hexagonal VIrGa (space group P-62m) by PBEsol (remark: without LO-TO splitting) → highest phonon wavenumber at q = 0 (without LO–TO splitting) 299 cm-1
La4AsTe7 (space group P-4m2), neutral Te vacancy (site 3 of 5), 24-atom cell, from the pure elements by HSE06 (remark: doubtful: it includes the strain energy of another functional's geometry) → ΔEf 0.09 eV
trigonal HfZrNbS6 (space group P312), ultrathin sheet, 4L by rVV10 → work function Φ 5.56 eV
V4AgS8 (space group I-4m2), (001) surface, 9.6 Å film by PBEsol → work function Φ 5.30 eV
monoclinic Cd3SSe2 (space group Cc), As_S, 1 out of 6 by r²SCAN → ΔE_sub 2.44 eV
tetragonal PdAu6Cu (space group P4/mmm), neutral Cu_i, 32-atom supercell by r²SCAN → mean density of states in a window of roughly ±0.4 eV centred on EF 0.281 states/eV per atom
monoclinic Hf2Au8Zn (space group C2/m), neutral Zn_i, 33-atom supercell by PBEsol → mean density of states in a window of roughly ±0.4 eV centred on EF 0.342 states/eV per atom
hexagonal Mg6AuBi2 (space group P-62m), neutral V_Mg (10-fold site), vs. pure elements, 27 atoms/cell by LDA (remark: doubtful: it includes the strain energy of another functional's geometry) → ΔEf 1.42 eV
PtS2Cl2 (space group C2/m), sheet, 4 layers by TASK → electron affinity 6.27 eV
hexagonal CaLaRh4In2 (11-20) (space group P-6m2), t_film = 11.3 Å by PET-OMAD-S (machine-learned potential) → specific surface energy 1.08 J m-2
cubic Sr2Ca6IrPd (space group Fm-3m), neutral Ir_Ca, vs. pure elements, 40 atoms/cell by r²SCAN → ΔEf 0.41 eV
tetragonal ordered Cs0.25K0.25Rb0.5CaAs (space group I4mm) by PBEsol → CBM effective mass 0.23 m_e
tetragonal ordered Mg0.25Hg0.5Zn0.25Se (space group I-42m) by SCAN+rVV10 → E_f -0.62 eV atom⁻¹
orthorhombic Au4Hf2ZrSn4 (space group Fmm2), In_Sn (site 1 of 2), 1 out of 12 by HSE06 → theoretical largest spacing between adjacent energy levels near the Fermi level 0.368 eV, theoretical E_LUMO − E_HOMO 0.000 eV
cubic CmO2 (space group Fm-3m), In_Cm, 1 out of 8 by PBEsol (remark: doubtful) → mean density of states in a window of roughly ±0.4 eV centred on EF 0.610 states/eV per atom, degree of spin polarisation around EF 99.99 %
tetragonal Ca2Cu3ZnGa4 (space group P-4m2), neutral Ga_Cu (4-fold site), vs. pure elements, 30 atoms/cell by PET-MAD-S 1.6 (machine-learned potential) → ΔEf -0.44 eV